When AgScSrTe$_{3}$ [Cmcm] is calculated with DFT (r2SCAN) (remark: doubtful), the ε(0) is 23.5. We ran DFT (PBEsol) on Mg5STe4 [I-4m2] and found that its ε(0) is 8.0. When tetragonal zirconia (+1.5% shear strain between [100] and [001]) is calculated with DFT (r2SCAN), the ε(0) is 54.1. Experimentally, unstrained ZrO2 (tetragonal, P42/nmc) has a static permittivity of 26 (ceramic, 298 K, at 100 kHz). When beta-Ge3N4 [P63/m] (at 5 GPa) is calculated with DFT (r2SCAN), the ε(0) is 9.3. As measured, Ge3N4 (phase not stated) has a static permittivity of 6.5 (film). We ran DFT (LDA) on CaC2-type barium peroxide (+1.5% uniaxial strain along [001]) and found that its ε(0) is 13.7. When unstrained BaO2 (C11, I4/mmm) is measured, the static permittivity is 10.7 (at 2 MHz). When HgMgS$_{2}$ [I$\bar{4}$2d] is calculated with DFT (r2SCAN), the ε(0) is 11.9. When SnMg$_{2}$GeN$_{4}$ [Pmn2$_{1}$] (-0.5% uniaxial strain along [100]) is calculated with DFT (r2SCAN), the ε(0) is 9.1. We ran r2SCAN+D4 on Bi$_{2}$Ba$_{2}$O$_{5}$ [P2$_{1}$/c] and found that its ε(0) is 39.7. We ran DFT (r2SCAN) on BeCu2SiS4 [I-42m] (+1% biaxial strain in the (100) plane) and found that its ε(0) is 8.6. When Zn$_{2}$PbSeTe$_{2}$ [Cm] (on the lattice of PbCd2SeTe2) is calculated with DFT (r2SCAN), the ε(0) is 14.6. We ran DFT (PBEsol) on TlLi$_{2}$AsO$_{4}$ [I$\bar{4}$2m] and found that its ε(0) is 12.6. When Zn$_{4}$Se$_{2}$STe [I$\bar{4}$2m] is calculated with DFT (r2SCAN), the ε(0) is 9.7. We ran DFT (PBEsol) on SnCaAg$_{2}$S$_{4}$ [I$\bar{4}$2m] (remark: doubtful) and found that its ε(0) is 9.7. We ran DFT (PBEsol) on PbCd2SeS2 [Cm] and found that its ε(0) is 11.4. When NaAgO2 [C2/c] is calculated with DFT (PBEsol), the ε(0) is 7.7. We ran DFT (PBEsol) on MgSnBr6 [R-3] (+3% biaxial strain in the (0001) plane) (remark: doubtful) and found that its ε(0) is 12.7.